Calculated properties

cadmium telluride (CdTe), P on the Te site next to P on the Te site, charge +1, C2v symmetry, local vibrational mode: the 5th highest of 5, shared by the defect's P and P / r²SCAN / harmonic wavenumber 199 cm-1
the reaction cyclo[C(CH3)CH(O)CHCCH]* → cyclo[C(CH3)CCCHCH(O)]* + H* on Ir(100) / RPBE//rev-vdW-DF2 (remark: not checked against measurements) / reaction energy (each species adsorbed separately) -0.05 eV
β-Si3N4(0001) with 6.0 NH2 and 6.0 NH per nm², reaction N-H* + In(acac)3 → N-In(acac)2* + Hacac (first ligand exchange), 1.50 nm² cell / HSE06-D3(BJ)//r²SCAN+rVV10 with a ωB97M-V cluster correction (remark: r2SCAN+rVV10 missed its lab check on barriers; a higher saddle may lie on the way; no saddle was found) / activation barrier (from the adsorbed state) 1.81 eV / overall barrier (largest rise from any state to a later one, desorption included) 1.81 eV
amorphous GaZnO_x (Ga/Zn = 5/1), O atom (neighbours Ga at 1.80 Å (which has 4 O), Ga at 1.82 Å (4 O), Zn at 1.97 Å (5 O)), defect-free quenched configuration #7, spectral broadening 1 eV, measured ZnO peak used as the energy calibration standard / r²SCAN with half a core hole (remark: such values missed their lab check; a learned potential made the glass) / onset of the O K-edge absorption (where the cross-section reaches 0.25 Mb) 532.60 eV / centroid of the O K-edge absorption (over 528 to 548 eV) 539.62 eV / peak energy of the O K-edge absorption (1st of 3 peaks) 536.3 eV / peak energy of the O K-edge absorption (2nd of 3 peaks) 539.0 eV / peak energy of the O K-edge absorption (3rd of 3 peaks) 542.6 eV
Ru substituting for Al at the coincidence interface of Al-terminated θ-CuAl2(001) with Ta-terminated WC-type TaN(0001), substituting on the most compressed Al site, one solute atom per 1.08 nm², matched at 3:15 surface cells, rotated by 15°, TaN strained by 0.1% and -3.7% / r²SCAN (remark: not checked against measurements; an idealized interface, with no sites tried inside the TaN) / segregation energy from a substitutional site in bulk CuAl2 (negative if bound) -1.12 eV
wurtzite GaN in P63mc, Be on Ga's site next to Zn on Ga's site, net spin 1 μB at charge +1 and 0 μB at charge 0 / HISS + one-dimensional multiphonon theory with HSE06 coupling (remark: one charge is never the lowest (negative U); other routes probably dominate; such values missed their lab check badly, and real capture can be far faster) / direct multiphonon capture cross-section at 300 K (electron capture at charge +1) 2.2e-21 cm²
transition state of the gas-phase oxidative addition Rh(EtCp) + CH4 → RhH(EtCp)(CH3), step 2 of 2 on the singlet surface / ωB97X-D3(BJ) / magnitude of the imaginary frequency 673 cm-1 / total Hirshfeld charge on the first reactant's atoms 0.08 e
heavily germanium-doped AlN (P63mc, 6.25% of the aluminum replaced, 3.0×10²¹ dopant atoms/cm³), regularly spaced neutral dopants, constrained to the pristine r2SCAN cell, no SO coupling / HSE06 on r²SCAN geometries (remark: not checked against measurements; its carriers are neither clearly free nor bound; the conduction band edge is ill-defined) / shift on doping of the lowest level into which the conduction band edge splits (minority spin) -0.937 eV / spectral weight of the lowest level into which the conduction band edge splits (minority spin) 44 % / shift on doping of the second-lowest level into which the conduction band edge splits (minority spin) 0.308 eV / spectral weight of the second-lowest level into which the conduction band edge splits (minority spin) 51 %
polar o-Hf₀.₅Zr₀.₅O₂ co-doped on the cation sublattice with Al (6.25%) and Ta (6.25%), epitaxially strained to the (001) plane of the polar phase at +2% biaxial strain, in its own lowest-energy orientation, single Hf₁₄Zr₁₄Al₂Ta₂O₆₄ SQS / r²SCAN (remark: not checked against measurements) / calculated band gap (counting any defect levels) 4.32 eV
amorphous GaZnO_x (Ga/Zn = 1/1), Zn atom (bonded to 3 O and 1 H; to 4 O without the defect; 1.72 Å from the defect) at interstitial H (charge -1; as H on metal; nearest metals Zn at 1.7 Å, Zn at 1.7 Å, Zn at 3.2 Å, Ga at 3.3 Å and Ga at 3.3 Å) / r²SCAN (remark: not checked against measurements; a learned potential made the glass; usually not the lowest form at this charge; without the cell's charged background, about 0.2 eV higher per unit of positive charge; with the core hole its sign may differ) / initial-state Zn 1s binding-energy shift (relative to its element's mean in the defect-free film) -0.27 eV / initial-state Zn 1s binding-energy shift (relative to the same atom without the defect) 0.09 eV
α-Al2O3 in R-3c, Hf on Al's site next to a vacancy of Al, charge -1, spin 1/2, about C1 symmetry, nucleus: O with 4 Al at 1.86 to 2.02 Å, 2.5 Å from the atom with the most spin / HSE / principal ¹⁷O hyperfine value (smallest in size) 2.05 MHz / principal ¹⁷O hyperfine value (middle in size) 2.15 MHz / principal ¹⁷O hyperfine value (largest in size) -52.0 MHz / core-polarization part of the isotropic ¹⁷O hyperfine coupling 14.8 MHz
reaction CCC* → C2* + C* on Al-terminated D023-ZrAl3(110) / optB88-vdW//rev-vdW-DF2 (remark: not checked against measurements) / reaction energy (each species adsorbed separately) 1.35 eV
NbAl3 in I4/mmm, D022 structure, in tension along [111], other stresses relaxed / GGA-PBEsol (remark: past the first instability in r2SCAN) / true tensile stress (at 15% tensile strain) 21.8 GPa / true tensile stress (at 17.5% tensile strain) 22.3 GPa / true tensile stress (at 20% tensile strain) 22.5 GPa / true tensile stress (at 22.5% tensile strain) 22.5 GPa / true tensile stress (at 25% tensile strain) 22.4 GPa / true tensile stress (at 27.5% tensile strain) 22.1 GPa
gaseous GeH2(NCMe), name: (acetonitrile)dihydridogermanium / binary-encounter-Bethe (BEB) theory on G0W0 levels//ωB97X-D3(BJ) (remark: not checked against measurements) / electron-impact ionization rate coefficient (Maxwellian electrons, kT = 2 eV) 1e-15 m³/s / electron-impact ionization rate coefficient (Maxwellian electrons, kT = 3 eV) 5.6e-15 m³/s / electron-impact ionization rate coefficient (Maxwellian electrons, kT = 5 eV) 2.6e-14 m³/s / electron-impact ionization rate coefficient (Maxwellian electrons, kT = 10 eV) 1e-13 m³/s
Si at the Σ9 symmetric tilt GB in bcc W with boundary plane (221) and tilt axis [11̄0], occupying W lattice sites, 1.11 solutes per nm² / PBEsol + Landauer transport (remark: the same calculation in r2SCAN missed its lab check on pure metals' clean boundaries; may not be converged) / specific resistance added to the clean boundary's 0.1 fΩ m² / specific resistance 1.78 fΩ m² / mean electron reflection probability 62.0 % / Landauer conductance per area 0.3487 ×10¹⁵ S/m²
titanium impurity at the Σ5 (310)[001] symmetric tilt boundary in fcc copper, occupying Cu lattice sites, 1.24 solutes per nm² / r²SCAN + Landauer transport (remark: this method missed its lab check on pure metals' clean boundaries; what a magnetic solute adds depends strongly on the functional; the functionals differ on the solute's moment; may not be converged) / specific resistance added to the clean boundary's 0.146 fΩ m² / specific resistance 0.299 fΩ m² / mean electron reflection probability 25.5 % / Landauer conductance per area 0.8532 ×10¹⁵ S/m²